First-principles data

At the HSE06-D3(BJ)//r2SCAN+rVV10 level, the ligand transfer F* + BCl3 → Cl* + BFCl2, which hands Cl to a top Hf atom (originally bonded to 6 F) on amorphous HfOF2 (1.39 nm² cell) (remark: not checked against measurements; one site of one small amorphous model) shows an energy of the most stable bound state found, relative to the separated reactants of -1.36 eV and a reaction energy from the deepest bound state found to the separated products of 0.99 eV.
According to ωB97M-V//r2SCAN+rVV10, the ligand transfer F* + SiHCl(CH3)2 → Cl* + SiHF(CH3)2, which hands Cl to the added Al atom (originally bonded to 5 F) on α-AlF₃(01-12) decorated with a single added AlF₃ unit (1.92 nm² slab cell) (remark: not checked against measurements) has an energy of the most stable bound state found, relative to the separated reactants of -1.69 eV and a reaction energy from the deepest bound state found to the separated products of 1.60 eV.
According to RPBE//r2SCAN+rVV10, the ligand transfer F* + SiCl(CH3)3 → Cl* + SiF(CH3)3, which hands Cl to a top In atom (originally bonded to 6 F) on (01-12) InF₃ surface (1.17 nm² slab cell) (remark: not checked against measurements) has an energy of the most stable bound state found, relative to the separated reactants of -0.33 eV and a reaction energy from the deepest bound state found to the separated products of -0.23 eV.
According to ωB97M-V//r2SCAN+rVV10, the ligand transfer F* + SiHCl(CH3)2 → Cl* + SiHF(CH3)2, which hands Cl to a top Hf atom (originally bonded to 5 F and 1 O) on a-HfO₂ surface, F surface density 6.7 nm⁻² (1.19 nm² slab cell) (remark: not checked against measurements; one patch of a glass that a learned potential made; the surface is metastable, as it has a lower form) has an energy of the most stable bound state found, relative to the separated reactants of -1.31 eV and a reaction energy from the deepest bound state found to the separated products of 1.15 eV.
According to ωB97M-V//r2SCAN+rVV10, the ligand transfer F* + AlCl3 → Cl* + AlFCl2, which hands Cl to a top Ga atom (originally bonded to 3 F and 2 O) on fluorinated β-Ga2O3(010), with 11.6 F per nm² (1.37 nm² cell) (remark: not checked against measurements; the surface is metastable, as it has a lower form) has an energy of the most stable bound state found, relative to the separated reactants of -3.12 eV and a reaction energy from the deepest bound state found to the separated products of 2.51 eV.
According to rev-vdW-DF2//r2SCAN+rVV10, the ligand transfer F* + BBr3 → Br* + BFBr2, which hands Br to a top Hf atom (originally bonded to 6 F) on (100) HfF₄ surface (1.52 nm² slab cell) (remark: not checked against measurements) has an energy of the most stable bound state found, relative to the separated reactants of -0.89 eV and a reaction energy from the deepest bound state found to the separated products of 0.52 eV.
According to ωB97M-V//r2SCAN+rVV10, the ligand transfer F* + BBr3 → Br* + BFBr2, which hands Br to a top Zn atom (originally bonded to 5 F) on (110) ZnF₂ surface (1.65 nm² slab cell) (remark: not checked against measurements) has an energy of the most stable bound state found, relative to the separated reactants of -2.13 eV.
At the rev-vdW-DF2//r2SCAN+rVV10 level, the ligand transfer F* + SOCl2 → Cl* + SOFCl, which hands Cl to a top Ga atom (originally bonded to 5 F) on GaF₃(01-12) (5-fold-coordinated site) (2.01 nm² slab cell) (remark: not checked against measurements) shows an energy of the most stable bound state found, relative to the separated reactants of -1.23 eV.